Calculated properties

formula & case & functional & remark & result \\
\hline
clean In-adatom InN(0001)-(2×2) surface & neutral Ge atom on In's site, 1.30 nm² supercell & HSE06-D3(BJ)//r²SCAN+rVV10 & r2SCAN+rVV10 missed its lab check; the polar slab has an unscreened field & segregation energy from the fifth atomic layer to an adatom's place (negative if favourable) 0.10 eV; segregation energy from the fifth atomic layer to the top atomic layer (a site that bears an adatom) (negative if favourable) -0.19 eV; segregation energy from the fifth atomic layer to the top atomic layer (a threefold site) (negative if favourable) 0.44 eV; segregation energy from the fifth atomic layer to the third atomic layer (negative if favourable) -0.38 eV \\
clean InN(0001)-2×2 with In adatoms & neutral Zn atom on In's site, 1.30 nm² cell & HSE06-D3(BJ)//r²SCAN+rVV10 & r2SCAN+rVV10 missed its lab check; the polar slab has an unscreened field; the reference's carrier lies at the surface, so it depends on that one's depth & segregation energy from the fifth atomic layer to an adatom's place (negative if favourable) -0.14 eV; segregation energy from the fifth atomic layer to the top atomic layer (a threefold site) (negative if favourable) -0.72 eV; segregation energy from the fifth atomic layer to the third atomic layer (negative if favourable) -0.23 eV \\